Computed values

Crystal  Space group  Case  Theory  Result  experiment
monoclinic Al₅Cu₂NiAg₂  Cm, No. 8  -  MACE-MPA-0 (machine-learned potential)  modulus of rigidity (Hill average) 44.02 GPa; Hill Young's modulus EH 115.5 GPa; νH 0.312; longitudinal acoustic velocity (polycrystalline average) 5.261 km s⁻¹; vt (polycrystal) 2.750 km s⁻¹; elastic-constant Debye temperature TD 368.9 K  -
tetragonal AuAg₉  P4/m, No. 83  -  r2SCAN  computed electronic band gap 0.00 eV  -
trigonal CGe₁₃Si₂  P3m1, No. 156  -  PBEsol  heat of formation 0.19 eV atom⁻¹  -
hcp Fe  P6₃/mmc, No. 194  uniaxially strained by +1% along [11̄00]  HSE06  computed electronic band gap 0.00 eV  unstrained Fe (Im-3m): band gap = 0 eV (a metal, no gap)
C12H10N2Te2  P1  -  r²SCAN+D3(BJ)  computed electronic band gap 1.81 eV  -
monoclinic As₃N₅  C2/c, No. 15  under 15 GPa  HSE06  computed direct gap Eg,dir 3.028 eV; directionally averaged hole effective mass (harmonic mean) 0.905 m0  -
YSc2As3  I4/mmm  -  vdW-DF-cx  DOS near EF (about ±0.2 eV) 0.122 states/eV per atom  -
triclinic C₁₀H₁₈Br₂N₄S₂Sn  P1̄, No. 2  -  r²SCAN+D3(BJ)  distance from C to its farthest first-shell neighbor 1.350 Å  -